Compound; Symmetry; Functional; Remark; Heat of formation [eV/atom]
Sn4SSe7; Pm; r2SCAN+rVV10; doubtful: it includes the strain energy of another functional's geometry; -0.21